{"compound": "CdZn3TeSe3", "space_group": "Pm", "method": "r2SCAN", "average electron effective mass [m_0]": 0.11}
{"compound": "ordered LiI0.25Cl0.25Br0.5", "space_group": "I-4, #82", "method": "LDA", "average electron effective mass [m_0]": 0.43}
{"compound": "YInSe2", "space_group": "R-3m, #166", "method": "AK13", "remark": "doubtful", "average electron effective mass [m_0]": 0.90}
{"compound": "As3PO4F4", "space_group": "P1, #1", "method": "HSE06+D3(BJ)", "average electron effective mass [m_0]": 0.98}
{"compound": "KGaO2", "space_group": "P-3m1, #164", "method": "MGGAC", "average electron effective mass [m_0]": 0.35}
{"compound": "InGaYP3", "space_group": "P6_3mc, #186", "method": "HSE06", "average electron effective mass [m_0]": 0.12}
{"compound": "Cs2AcLaS4", "space_group": "P2/m", "method": "TM", "remark": "doubtful", "average electron effective mass [m_0]": 0.54}
{"compound": "BaCF", "space_group": "C2/m, #12", "method": "r2SCAN+D3(BJ)-ATM", "average electron effective mass [m_0]": 0.88}
{"compound": "Mg3AsClI2", "space_group": "Pm, #6", "method": "GLLB-SC", "average electron effective mass [m_0]": 0.30}
{"compound": "Li3ClIBr", "space_group": "Cc", "method": "LDA", "average electron effective mass [m_0]": 0.40}
{"compound": "RbLiTeCl6", "space_group": "P312, #149", "method": "PBEsol", "average electron effective mass [m_0]": 1.69}
{"compound": "K2LaTlI6", "space_group": "R3, #146", "method": "PBEsol", "remark": "doubtful", "average electron effective mass [m_0]": 2.06}
{"compound": "Cu2CdGeS2Se2", "space_group": "C2, #5", "method": "r2SCAN", "average electron effective mass [m_0]": 0.08}
{"compound": "PdO2F2", "space_group": "P-1", "method": "rVV10", "average electron effective mass [m_0]": 2.05}
{"compound": "ordered Mg0.4Zn0.6S0.8Se0.2", "space_group": "Imm2, #44", "method": "WC", "average electron effective mass [m_0]": 0.18}
{"compound": "Ag2SCl6", "space_group": "C2/m, #12", "method": "r2SCAN+rVV10", "average electron effective mass [m_0]": 0.81}